Task: estimate the DFT (r2SCAN) result for Ru3Sn2Ta2 in R3m, no. 160.
Answer: total magnetic moment per atom 0.00 μ_B/atom